cobalt(III) chloride (CoCl3) (C2/m, #12), freestanding sheet, 1 layer by r²SCAN+rVV10 -> m_h* (harmonic average over directions) 4.004 mₑ
silicon (Si) (C2/m, #12), (100) slab, 12.0 Å film, hydrogen-capped by r²SCAN+rVV10 -> surface energy referenced to the bulk and molecular H2 0.155 J/m²
Mn3Co (P4/mmm, #123) by SevenNet-l3i5 (machine-learned potential) (remark: doubtful: it relaxed to a cell whose proportions differ from the given one's by over 8%) -> E_f 0.00 eV atom⁻¹
Sr2Ni4SnSb3 (P-4m2, #115), neutral Sn on the Ni site (site 1 of 3), 30-atom cell, from the pure elements by LDA (remark: doubtful: it includes the strain energy of another functional's geometry) -> defect formation energy 0.87 eV
SrPt2B (P3212) by r2SCAN -> length of lattice vector a 5.662 Å, lattice parameter c 7.536 Å
V4Pd3 (P6/mmm, #191) by MACE-MPA-0 (machine-learned potential) -> atomic volume 14.7 Å3/atom
Co2HfSi2 (I4/mmm, #139), Mg atom occupying a Co lattice site, 1 in 10 by r2SCAN -> density of electronic states g(E) within roughly 0.4 eV on either side of the Fermi level 0.492 states/eV per atom
scandium polonide (ScPo) (P6_3/mmc, #194), (11-20) slab, 8.0 Å film by PBEsol -> density of electronic states g(E) within roughly 0.2 eV on either side of the Fermi level 0.928 states/eV per atom